DFT results

PBEsol + Landauer transport run on bcc Mo(110) / 7.1 F atoms per nm² / bcc W(110) junction, layers bottom-up, max. strain 0.3%, close-packed directions parallel (remark: the same calculation in r2SCAN missed its lab check on sharp joins of pure metals; an idealized interface) finished: specific resistance = 1.14 fΩ m², mean electron reflection probability (incident from the lower Mo) = 60.5 %, mean electron reflection probability (incident from the upper W) = 47.1 %, Landauer conductance per area = 0.4699 ×10¹⁵ S/m²